PBE gives a Ge substitutional on As in orthorhombic AsOsP in No. 31 (1-in-8 replacement) a cell length a of 2.991 Å, a lattice constant b of 5.324 Å, a lattice constant c of 6.100 Å, a ⟨dNN⟩ (dopant site, 4-fold coordination) of 2.517 Å and a relative change in volume per atom of 0.298 %.

r2SCAN gives monoclinic Ge3NiPdPt4 in No. 6 (remark: doubtful: it includes the strain energy of another functional's geometry) a mixing enthalpy with respect to Amm2 Pd2Pt4Ge3 and Amm2 Ni2Pt4Ge3 of 3.096 meV per atom.

MACE-MPA-0 (machine-learned potential) predicts that trigonal LaS3Y in No. 156 has a ΔEf of -2.05 eV/atom.

RPBE gives Heusler AlAu2Mn a density of states N(E) averaged over approximately EF ± 0.2 eV of 0.407 states/eV per atom, an average Fermi velocity of 7.980 10⁵ m/s, a spin polarisation of the electronic states near the Fermi level of -29.67 % and a largest on-site spin moment of 3.798 μB.

vdW-DF-C09 predicts that an orthorhombic O2SrZn(001) slab in No. 62 (thickness t = 16.9 Å) has an ionization potential of 4.99 eV.

HSE06 gives the (110) surface of LiH in Fm-3m (18.3 Å film) a theoretical direct band gap of 3.948 eV.

HSE06 gives a tetragonal ordered PbS0.25Se0.75(110) slab in No. 123 (thickness t = 6.0 Å) an ionization potential of 4.67 eV.

When InN (P63mc) is measured, the electron affinity is 5.7 eV. LDA gives the (10-10) surface of wurtzite InN in P63mc (12.3 Å film) a CBM depth below vacuum of 5.03 eV.